Calculated properties

When Gd2Si2O7 (space group P21/c) is calculated with DFT (r2SCAN), the pressure derivative of the band gap is 29.2 meV/GPa, the calculated volume deformation potential of the band gap aV is -3.20 eV, the calculated slope of the minimum direct gap vs. ln(V/V0) is -3.20 eV, the d(log moment)/d(log volume) is 0.01 and the bulk modulus is 109 GPa. When Al₃Ho (space group R-3m, #166) is calculated with DFT (r2SCAN) (remark: metallic, and in good metals electrons carry most of the heat), the B/G ratio is 1.35, the compressional wave velocity is 5.44 km/s, the transverse sound velocity is 3.32 km/s, the average speed of sound is 3.67 km/s, the Debye temperature TD is 409 K and the minimal lattice thermal conductivity (k_min) is 0.94 W/m-K. When Rh₃Ac₄ (space group C2/m, #12) is calculated with DFT (r2SCAN), the CIE L* is 75, the a* is 0.00, the CIELAB yellow-blue coordinate b* is -1 and the CIELAB chroma is 1. When SrNH (space group Pnma) is calculated with DFT (r2SCAN), the hole effective mass along the b axis is 0.55 m_0, the hole effective mass along [100] is 1.1 m_0 and the mh* along c is 3.2 m_0. We ran DFT (r2SCAN) on BaCuP (space group I41md) and found that its mean net atomic charge of Ba from Bader analysis is 1.29 e, its mean net atomic charge of Cu from Bader analysis is 0.01 e and its mean net atomic charge of P from Bader analysis is -1.29 e. We ran r2SCAN shifted to the HSE06 gap+SOC on Rb4TlF5 (space group I4) and found that its RI (long-wavelength limit) is 1.57, its electronic part of the relative permittivity (εel) is 2.46, its RI at 589 nm is 1.59, its zero-frequency electronic birefringence Δn(0) is 0.005, its 589 nm birefringence is 0.007 and its Abbe number is 38. We ran r2SCAN+rVV10 on RbP₂Po (space group P2₁/m, #11) and found that its calculated band gap is 1.0 eV. When Ga₃Ti₄Hf₂N₃ (space group C2/c, #15) is calculated with DFT (r2SCAN), the mean net atomic charge of Hf from Bader analysis is 1.61 e, the mean net atomic charge of Ti from Bader analysis is 1.44 e, the mean net atomic charge of Ga from Bader analysis is -1.06 e and the mean net atomic charge of N from Bader analysis is -1.94 e. When Pt₇Ru₅ (space group Cm, #8) is calculated with DFT (r2SCAN), the ωp is 4.46 eV, the root mean square (RMS) electron velocity on the Fermi surface is 3.51 ×10⁵ m/s, the ρ0 × λ is 9.50 ×10⁻¹⁶ Ω m², the minimum plasma energy ħω_p is 3.86 eV, the max. plasma freq. is 4.95 eV and the ρ × λ (best axis) is 7.72 ×10⁻¹⁶ Ω m². When NbP₄S₁₀Cl₅ (space group P-1, #2) is calculated with r2SCAN+SOC, the SOC-corrected r2SCAN band gap is 1.38 eV. We ran r2SCAN+rVV10 on PdAs₂F₁₂ (space group P-1, #2) and found that its atomic volume is 13 Å³ per atom. When SnAg₄Ba₂Ge₃ (space group P-4m2, #115) is calculated with DFT (r2SCAN), the unscreened Drude plasma frequency ħω_p is 4.78 eV, the lowest principal unscreened plasma frequency is 3.77 eV, the lowest plasmon frequency is 11.49 eV, the localized surface plasmon resonance quality factor −ε1/ε2 at 633 nm is 0.66, the absorptance averaged over the solar spectrum in the opaque limit is 39 % and the visible light transmittance of a 10 nm film is 51 %. We ran DFT (r2SCAN) on Bi₂Ti₈Sb (space group C2/m, #12) and found that its nearest-neighbour spacing d(Ti–Ti) is 2.74 Å, its Ti–Sb nearest-neighbor distance is 2.80 Å and its Ti–Bi nearest-neighbor distance is 2.85 Å. We ran DFT (r2SCAN) on Y2O2(SeO4) (space group I41/acd) and found that its B/G ratio is 2.15, its compressional wave velocity is 6.30 km/s, its transverse sound velocity is 3.37 km/s, its average speed of sound is 3.77 km/s, its Debye temperature TD is 482 K and its minimal lattice thermal conductivity (k_min) is 1.3 W/m-K. When PuNp₂Tl₃Se₆ (space group C2/m, #12) is calculated with r2SCAN+rVV10, the hole effective mass along the b axis is 0.45 m_0 and the hole effective mass along [100] is 1.4 m_0. We ran DFT (r2SCAN) on Zn₉Hf₂Ca (space group R-3m, #166) and found that its d(log moment)/d(log volume) is 0.48 and its bulk modulus is 96.5 GPa. We ran DFT (r2SCAN) on Al₂RhNi (space group P4/mmm, #123) and found that its electric field gradient Vzz at Ni is 1.09 ×10²¹ V/m², its η of the EFG at Ni is 0.00, its Ni quadrupolar coupling constant CQ (absolute value) is 4.27 MHz, its max. NQR freq. (Ni) is 2.14 MHz, its electric field gradient Vzz at Rh is -1.40 ×10²¹ V/m² and its η of the EFG at Rh is 0.00. We ran r2SCAN+U on Fe₃NiSr₄O₁₂ (space group Im-3m, #229) and found that its bulk modulus K is 147 GPa. We ran hybrid DFT (HSE06) on LaNaRb₂Br₆ (space group P2₁/c, #14) and found that its calculated lowest direct bandgap is 5.84 eV, its calculated electronic band gap Eg with SOC included is 5.66 eV and its calculated smallest direct gap including spin–orbit coupling (SOC) is 5.66 eV. When Dy4O4Se3 (space group Amm2) is calculated with DFT (r2SCAN), the electron effective mass is 0.23 m_0. We ran DFT (r2SCAN) on Sc6CS3 (space group P21/c) and found that its electric field gradient Vzz at C is 0.81 ×10²¹ V/m² and its η of the EFG at C is 0.37. We ran DFT (r2SCAN) on Ag₅TbBa₂S₆ (space group C2/m, #12) and found that its atomic volume is 23 Å³ per atom. When MoMg₂O₄ (space group P4₁22, #91) is calculated with r2SCAN+U, the me* in the ab plane is 2.3 m_0 and the electron effective mass me* along the c direction is 4.9 m_0. We ran DFT (r2SCAN) on In₇Mg₃ (space group C2/m, #12) and found that its 5s-projected electron count per In site in the occupied bands is 1.3, its occupied In 5s band center relative to the Fermi level is -5.01 eV, its 5p-projected electron count per In site in the occupied bands is 2.2 and its occupied In 5p band center relative to the Fermi level is -3.39 eV.